NiPuC2(010) surface (Amm2, #38), d_slab = 4.5 Å / rVV10 / N(E) within ~0.2 eV of E_F: 1.593 states/eV per atom / spin polarization near the Fermi level: 63.81 % / largest single-site spin moment (m_max): 4.430 μ_B
Ti3HfS2Se4Te2 (Cm, #8) / r²SCAN+D3(BJ) / volume: 23.7 Å³ per atom